ThPo2 [P-3m1] by r²SCAN shifted to the HSE06 gap + SOC => real part of the refractive index at 589 nm with the electric field perpendicular to c 3.25, nc(589 nm) 3.11
Sr5P8 [C2/m] by r²SCAN+rVV10 shifted to the HSE06 gap => refractive index approximately perpendicular to (001) at a wavelength of 589 nm 3.37, 589 nm refractive index along an indicatrix axis inclined at 7° to a 3.44, RI at 589 nm (along b) 3.45
RbPaTiO5 [C2/c] by r²SCAN shifted to the HSE06 gap => 589 nm refractive index along an indicatrix axis inclined at 3° to a 1.88, refractive index approximately perpendicular to (001) at a wavelength of 589 nm 1.93, RI at 589 nm (along b) 1.94
Ga2TeSeS [Cc] by r²SCAN+rVV10 shifted to the HSE06 gap => 589 nm refractive index along an indicatrix axis inclined at 9° to a 2.82, RI at 589 nm (along b) 2.88, refractive index approximately perpendicular to (001) at a wavelength of 589 nm 2.92
ZrH2P2O6 [P-3m1] by r²SCAN+rVV10 shifted to the HSE06 gap => real part of the refractive index at 589 nm with the electric field perpendicular to c 1.75, nc(589 nm) 1.68
GaInSrF6 [P312] by r²SCAN shifted to the HSE06 gap => real part of the refractive index at 589 nm with the electric field perpendicular to c 1.61, nc(589 nm) 1.59
Rb3TeS2 [P-62m] by r²SCAN+rVV10 shifted to the HSE06 gap => real part of the refractive index at 589 nm with the electric field perpendicular to c 1.83, nc(589 nm) 2.59
PtO4 [C2/m] by r²SCAN+rVV10 shifted to the HSE06 gap => refractive index approximately perpendicular to (001) at a wavelength of 589 nm 1.98, 589 nm refractive index along an indicatrix axis inclined at 5° to a 2.34, refractive index for 589 nm light polarised at an angle of 5° to the b-axis 2.35
Sr3TeS2 [Immm] by r²SCAN+rVV10 shifted to the HSE06 gap => index of refraction for a-polarized light (589 nm) 2.30, RI at 589 nm (along b) 2.29, nc(589 nm) 2.30
NbGd3O4S3 [Pna21] by r²SCAN shifted to the HSE06 gap => index of refraction for a-polarized light (589 nm) 2.57, RI at 589 nm (along b) 2.53, nc(589 nm) 2.58
K2TlPaSe4 [P2/m] by r²SCAN+rVV10 shifted to the HSE06 gap => 589 nm index of refraction with vibration direction approximately normal to (100) 2.37, RI at 589 nm (along b) 2.72, n (λ = 589 nm, E at 9° to c) 2.94
alpha-SnSe [Pnma] by r²SCAN+rVV10 shifted to the HSE06 gap => index of refraction for a-polarized light (589 nm) 5.20, RI at 589 nm (along b) 5.38, nc(589 nm) 4.69 [observed: refractive index = 3.9 (orthorhombic distorted rock salt, 300 K), refractive index = 3.595 (long-wavelength limit, n infinity)]
AcBr3 [P63/m] by r²SCAN+rVV10 shifted to the HSE06 gap => real part of the refractive index at 589 nm with the electric field perpendicular to c 1.99, nc(589 nm) 2.03
CoCuTlCl4 [I-4] by r²SCAN+U+rVV10 shifted to the HSE06 gap => real part of the refractive index at 589 nm with the electric field perpendicular to c 1.99, nc(589 nm) 1.87
Tc2HgSrO8 [P-3m1] by r²SCAN+rVV10 shifted to the HSE06 gap => real part of the refractive index at 589 nm with the electric field perpendicular to c 2.24, nc(589 nm) 2.08
CdBi4S7 [Cm] by r²SCAN+rVV10 shifted to the HSE06 gap => refractive index approximately perpendicular to (001) at a wavelength of 589 nm 3.83, 589 nm refractive index along an indicatrix axis inclined at 7° to a 4.13, RI at 589 nm (along b) 4.54
Co2Mn3O8 [Pmn21] by r²SCAN+U shifted to the HSE06 gap => index of refraction for a-polarized light (589 nm) 2.82, RI at 589 nm (along b) 2.89, nc(589 nm) 2.63
YPSe3S [P-1] by r²SCAN+rVV10 shifted to the HSE06 gap => n (λ = 589 nm, E at 45° to c) 2.56, refractive index for 589 nm light polarised at an angle of 42° to the b-axis 2.66, 589 nm refractive index along an indicatrix axis inclined at 9° to a 2.78
PdZnPr2O6 [P21/c] by r²SCAN shifted to the HSE06 gap => n (λ = 589 nm, E at 59° to c) 2.58, 589 nm refractive index along an indicatrix axis inclined at 23° to a 2.62, RI at 589 nm (along b) 2.63
RhSi3P2 [P1] by r²SCAN shifted to the HSE06 gap => n (λ = 589 nm, E at 26° to c) 4.30, 589 nm refractive index along an indicatrix axis inclined at 20° to a 4.57, refractive index for 589 nm light polarised at an angle of 20° to the b-axis 4.90
MgK2RbCl5 [Immm] by r²SCAN+rVV10 shifted to the HSE06 gap => index of refraction for a-polarized light (589 nm) 1.61, RI at 589 nm (along b) 1.60, nc(589 nm) 1.61
tetragonal Tm2Ge2O7 by r²SCAN shifted to the HSE06 gap => real part of the refractive index at 589 nm with the electric field perpendicular to c 1.84, nc(589 nm) 1.82
InHgPSe [R3m] by r²SCAN+rVV10 shifted to the HSE06 gap => real part of the refractive index at 589 nm with the electric field perpendicular to c 3.27, nc(589 nm) 3.47
BiK2HCl6 [P1] by r²SCAN+rVV10 shifted to the HSE06 gap => 589 nm refractive index along an indicatrix axis inclined at 47° to a 1.80, n (λ = 589 nm, E at 42° to c) 1.81, refractive index for 589 nm light polarised at an angle of 48° to the b-axis 1.88
TiTl2Cl4F2 [C2/m] by r²SCAN+rVV10 shifted to the HSE06 gap => n (λ = 589 nm, E at 43° to c) 2.01, RI at 589 nm (along b) 2.23, 589 nm refractive index along an indicatrix axis inclined at 33° to a 2.32
Na3YBi2S6 [C2/m] by r²SCAN shifted to the HSE06 gap => refractive index n for 589 nm light polarised normal to (001) 2.67, index of refraction for a-polarized light (589 nm) 2.95, RI at 589 nm (along b) 2.95
Si2(CN2)N2 [Aea2] by r²SCAN shifted to the HSE06 gap => index of refraction for a-polarized light (589 nm) 1.68, RI at 589 nm (along b) 2.17, nc(589 nm) 1.69
Rb2SiTe2S [P-1] by r²SCAN+rVV10 shifted to the HSE06 gap => 589 nm refractive index along an indicatrix axis inclined at 7° to a 2.01, n (λ = 589 nm, E at 25° to c) 2.20, refractive index for 589 nm light polarised at an angle of 35° to the b-axis 2.35
C4H4BaO6 [P21/c] by r²SCAN+rVV10 shifted to the HSE06 gap => 589 nm refractive index along an indicatrix axis inclined at 25° to a 1.65, RI at 589 nm (along b) 1.68, n (λ = 589 nm, E at 23° to c) 1.72
ErPbCsBr6 [P312] by r²SCAN+rVV10 shifted to the HSE06 gap => real part of the refractive index at 589 nm with the electric field perpendicular to c 1.90, nc(589 nm) 1.85
Rb2Ge2Se5 [C2/c] by r²SCAN+rVV10 shifted to the HSE06 gap => n (λ = 589 nm, E at 17° to c) 2.38, RI at 589 nm (along b) 2.42, 589 nm refractive index along an indicatrix axis inclined at 34° to a 2.44
AgGaO2 [I-42d] by r²SCAN shifted to the HSE06 gap => real part of the refractive index at 589 nm with the electric field perpendicular to c 2.34, nc(589 nm) 2.05